Computed values

When a cotunnite-type barium dihydride(010) slab (4.1 Å slab) is calculated with DFT (PBEsol), the valence band maximum below the vacuum level is 4.14 eV.
We ran DFT (PBE) on the point defect Si_Ga in CuGaPCl (I2₁2₁2₁) (12.5% Si substitution) and found that its average of the 4 shortest interatomic distances from the doping site is 2.181 Å and its relative change in volume per atom is 4.619 %.
When SnGe₂Se₂Te (P3m1) is calculated with HSEsol, the calculated electronic band gap is 0.64 eV.
We ran r2SCAN meta-GGA on the point defect Nb_Ta (next to 7 Ge and 3 Si) in Ta₃Ge₅Si (C2) (substitution level 1/9) and found that its a-axis lattice constant is 4.942 Å, its unit-cell parameter b is 8.559 Å, its unit-cell edge length c is 6.715 Å, its average of the 10 shortest interatomic distances from the doping site is 2.776 Å and its relative change in volume per atom is 0.028 %.
When InCu3O2 (R-3m) is calculated with DFT (PBE) (remark: doubtful: it includes the strain energy of another functional's geometry), the formation energy per atom is -0.44 eV atom⁻¹.
We ran r2SCAN meta-GGA on the point defect O_N (site 5 of 5) in YSc₂Al₂N₅ (R3m) (substitution level 1/20) and found that its calculated largest eigenvalue gap in the neighborhood of the Fermi level is 0.763 eV and its calculated energy gap between occupied and unoccupied states is 0.000 eV.
When In3AlO6 (R3) is calculated with DFT (PBEsol), the V/N is 11.6 Å³ per atom.
We ran DFT (PBEsol) on TiPtSi₂ (Pm) and found that its a-axis lattice constant is 5.592 Å, its unit-cell parameter b is 3.375 Å and its unit-cell edge length c is 12.86 Å.
We ran PBE+D3(BJ) on alpha-dibismuth triselenide ((0001) biaxial strain, ε∥ = -1%) and found that its calculated energy gap between occupied and unoccupied states is 0.191 eV and its calculated largest eigenvalue gap in the neighborhood of the Fermi level is 0.206 eV. In the lab, unstrained Bi2Se3 (tetradymite, R-3m) shows a band gap of 0.27 eV (298 K).
We ran AM05 on the (10-10) surface of CrF3 (R-3c) (7.1 Å film) and found that its largest single-site spin moment (m_max) is 2.877 Bohr magnetons.
We ran DFT (PBEsol) on Ni3Fe (Pmmn) and found that its electronic density of states near the Fermi level (within about 0.2 eV) is 0.862 states/eV per atom, its DOS spin polarization near EF is -63.03 % and its largest single-site spin moment (m_max) is 2.712 Bohr magnetons. When Ni3Fe (Cu3Au type (L1_2), Pm-3m) is measured, the ordered moment is 2.97 μB (for Fe, 298 K, neutron diffraction and magnetization).
When the (110) surface of LuNbO4 (I41/amd) (10.1 Å film) is calculated with DFT (PBE), the calculated minimum direct energy gap is 3.688 eV.
When a B27 titanium monosilicide(010) slab (10.9 Å slab) is calculated with DFT (PBEsol), the E_vac − EF is 4.00 eV.
We ran DFT (PBEsol) on the neutral point defect V_Sb (site 3 of 5) in InAl₄Sb₅ (P1) (30-atom supercell, referenced to the pure elements) (remark: doubtful) and found that its formation energy E_f is 2.78 eV.
When the neutral point defect La_Y in LaYAl₂O₆ (R32) (40-atom supercell, referenced to the pure elements) is calculated with DFT (PBE), the formation energy E_f is -0.06 eV.
We ran AM05 on the neutral point defect W_Mo in WMoSi₄ (Cmmm) (supercell size: 36 atoms) and found that its electronic density of states near the Fermi level (within about 0.4 eV) is 0.122 states/eV per atom.
When Ga₃P₂As (P3m1) is calculated with PET-OMat-S (machine-learned potential), the formation energy per atom is -0.38 eV atom⁻¹.
We ran r2SCAN meta-GGA on Ta₄Co₂N (Fd3̄m) and found that its electronic density of states near the Fermi level (within about 0.4 eV) is 0.613 states/eV per atom, its DOS spin polarization near EF is -28.66 % and its largest single-site spin moment (m_max) is 1.352 Bohr magnetons.
When Cd2V2O7 (C2/m) is calculated with r2SCAN meta-GGA (remark: doubtful: it includes the strain energy of another functional's geometry), the formation energy per atom is -2.16 eV atom⁻¹.
When the neutral point defect V_C (6-fold site) in rhombohedral tetraaluminium tricarbide (49-atom simulation cell, +1.5% equibiaxial strain parallel to (0001)) is calculated with WC, the total magnetic moment per cell is 2 Bohr magnetons and the largest single-site spin moment (m_max) is 0.045 Bohr magnetons.
When the neutral point defect Te_Ga in a sheet of gallium monotelluride (GaTe) (supercell size: 36 atoms) is calculated with WC (remark: doubtful), the E_vac − EF is 4.75 eV.
When Ba₄HfZr₃S₁₂ (P1̄) is calculated with DFT (PBEsol), the electron band mass is 0.28 m_0.
When the point defect Sn_Sb (next to 1 Al and 3 Ga) in GaAl₂Sb₃ (P3m1) (substitution level 1/12) is calculated with DFT (PBEsol), the substitution energy E_sub is 0.71 eV.
When Mn₂NH (R3̄m) is calculated with DFT (PBEsol), the electronic density of states near the Fermi level (within about 0.4 eV) is 0.577 states/eV per atom, the DOS spin polarization near EF is -6.34 % and the largest single-site spin moment (m_max) is 1.839 Bohr magnetons.
When a WCu(110) slab (P4/mmm) (11.2 Å slab) is calculated with DFT (PBE), the surface energy σ is 2.44 J/m2.
When the neutral point defect V_N (site 1 of 3) in HfTi₇N₄ (Amm2) (24-atom supercell, referenced to the pure elements) is calculated with r2SCAN meta-GGA, the formation energy E_f is 4.60 eV.
We ran DFT (PBEsol) on the point defect O_N (next to 2 Nb and 4 Ti) in Ti₄NbN₅ (C2/m) (substitution level 1/15) and found that its substitution energy E_sub is -1.42 eV.
We ran PET-MAD-S 1.6 (machine-learned potential) on an InAlPSb(112̄0) slab (P3m1) (8.5 Å slab) and found that its surface energy σ is 0.35 J/m2.
We ran MACE-MPA-0 (machine-learned potential) on Pb6SeSTe4 (Cmmm) and found that its formation energy per atom is -0.44 eV atom⁻¹.
When the point defect In_Ge in MgGa₂GeN₄ (Pmm2) (+2% biaxial strain in the (001) plane (indexed on the ordered cell), 1 in 4) is calculated with PET-OMat-S+D3(BJ) (machine-learned potential), the substitution energy E_sub is 1.80 eV.
When Pt₂SiGe (Pmc2₁) is calculated with DFT (PBE), the average distance between Ge and its 8 nearest neighbours is 2.689 Å.
When a Fe₂PtPd(110) slab (Pmmm) (4.3 Å slab) is calculated with DFT-LDA, the magnetic moment is 1.66 μ_B/atom.